Computed values

## bare Cu(111) against SiOCH (modelled by methylated amorphous SiO₂ with 2.8 Si-CH₃ and 1.4 OH per nm²), initial uptake of AlCl3 after the inhibitor butanethiol (100 Pa; a layer with a one-molecule gap in each cell wherever it stays), precursor partial pressure 10 Pa
transition-state theory on optB88-vdW//r2SCAN+rVV10 (no better than guessing on published processes) results
remark: r2SCAN+rVV10 missed its lab check on sticking probabilities; first steps on ideal surfaces, not a film's selectivity; one patch of a glass that a learned potential made; the limits are for a further step that takes 1 s or no time; the slab may have a lower form; this approach missed its lab check on selectivity; uptake on Cu(111) is rough
lower bound on the base-10 logarithm of the uptake rate on Cu(111) relative to SiOCH at 150 °C: -4.6
lower bound on the base-10 logarithm of the uptake rate on Cu(111) relative to SiOCH at 250 °C: -6.9
upper bound of log_10(r_Cu(111)/r_SiOCH), r = uptake rate, at 150 °C: -1.5
upper bound of log_10(r_Cu(111)/r_SiOCH), r = uptake rate, at 250 °C: -2.0